At the GGA-PBE level, Hf2Ti3N5 in I4/mmm (+1.2% uniaxial strain along [001]) shows an avg. transverse strain εT of -0.204 %.
According to r²SCAN, TaNbC2 in P4/mmm (+1.5% uniaxial strain along [110]) has an avg. transverse strain εT of -0.299 %.
At the GGA-PBE level, Sn2CGe in P3m1 (uniaxial [0001] strain of +1%) shows an avg. transverse strain εT of -0.225 %.
According to GGA-PBEsol, La2Ru6InSi3 in Pmm2 (-1.5% uniaxial strain along [001]) has an avg. transverse strain εT of 0.508 %.
According to PBE+D3(BJ), tetragonal CuI (uniaxial [110] strain of +1%) has an avg. transverse strain εT of -0.467 %.
According to GGA-PBE, PbSi3C4 in P3m1 (uniaxial [11-20] strain of +1.5%) has an avg. transverse strain εT of -0.238 %.
At the PBE+D3(BJ) level, MoReS3Se in P3m1 (-3% uniaxial strain along [1-100]) shows an avg. transverse strain εT of 0.678 %.
At the PBE+D3(BJ) level, W2MoReSe8 in P3m1 (uniaxial [1-100] strain of +1%) shows an avg. transverse strain εT of -0.181 %.
According to GGA-PBEsol, MgCdSSe in R3m (uniaxial [0001] strain of +1.2%) has an avg. transverse strain εT of -0.359 %.
At the GGA-PBEsol level, trigonal Te in P3221 (uniaxial [1-100] strain of +1.6%) shows an avg. transverse strain εT of -0.409 %.
According to PBE+D3(BJ), AlB2N2P in Cm (uniaxial [001] strain of -1.5%) has an avg. transverse strain εT of -0.032 %.
At the PBE+D3(BJ) level, VSn2S6 in P-3m1 (uniaxial [11-20] strain of -2%) shows an avg. transverse strain εT of 0.589 %.
According to GGA-PBEsol, Li2SbNbO6 in R-3 (+2% uniaxial strain along [11-20]) has an avg. transverse strain εT of -0.440 %.
At the GGA-PBE level, wurtzite MgTe (uniaxial [0001] strain of +2.4%) shows an avg. transverse strain εT of -0.676 %.
At the GGA-PBEsol level, In3Ga2AlN6 in P3m1 (uniaxial [11-20] strain of +1.5%) shows an avg. transverse strain εT of -0.421 %.
According to GGA-PBEsol, Al2InGaO6 in R3 (uniaxial [11-20] strain of +1.6%) has an avg. transverse strain εT of -0.445 %.
According to GGA-PBEsol, InGaNAs in P3m1 (uniaxial [1-100] strain of +2.4%) has an avg. transverse strain εT of -0.733 %.
At the GGA-PBEsol level, Ba4BiAsSb2O12 in I4/mmm (uniaxial [001] strain of -1%) shows an avg. transverse strain εT of 0.225 %.
At the r²SCAN level, Cd3HgS4 in P3m1 (+1% uniaxial strain along [11-20]) shows an avg. transverse strain εT of -0.375 %.
At the GGA-PBEsol level, Cu2FeSSe2 in P3m1 (+2% uniaxial strain along [11-20]) shows an avg. transverse strain εT of -0.860 %.
According to GGA-PBE, CaCu5-type GdCo5 (uniaxial [0001] strain of -4.5%) has an avg. transverse strain εT of 2.092 %.
According to GGA-PBE, WSiC2 in P63mc (uniaxial [11-20] strain of -1.5%) has an avg. transverse strain εT of 0.347 %.
At the PBE+D3(BJ) level, Mo2Se3Te in P3m1 (-1% uniaxial strain along [11-20]) shows an avg. transverse strain εT of 0.184 %.
At the GGA-PBEsol level, ordered Zr0.5Ti0.5N in P4/mmm (uniaxial [001] strain of -0.5%) shows an avg. transverse strain εT of 0.076 %.
At the GGA-PBEsol level, pyrophanite (MnTiO3) (uniaxial [0001] strain of +2%) shows an avg. transverse strain εT of -0.508 %.
At the GGA-PBEsol level, BaMnSb2 in I4/mmm (+1% uniaxial strain along [110]) shows an avg. transverse strain εT of -0.274 %.
According to GGA-PBEsol, ordered In0.5Al0.5N in P3m1 (uniaxial [0001] strain of -1.5%) has an avg. transverse strain εT of 0.403 %.
At the GGA-PBE level, ordered RuGe0.25Si0.75 in R3 (uniaxial [0001] strain of +0.75%) shows an avg. transverse strain εT of -0.184 %.
At the GGA-PBE level, MoFeCo2P2 in P-62m (+1% uniaxial strain along [0001]) shows an avg. transverse strain εT of -0.277 %.
At the GGA-PBEsol level, MgCdZn2O4 in P3m1 (uniaxial [11-20] strain of +0.75%) shows an avg. transverse strain εT of -0.271 %.
At the r²SCAN level, InN (uniaxial [1-100] strain of +1.5%) shows an avg. transverse strain εT of -0.471 %.
At the GGA-PBEsol level, Cs3Rb2Br2I3 in I4/mmm (uniaxial [001] strain of +1.6%) shows an avg. transverse strain εT of -0.148 %.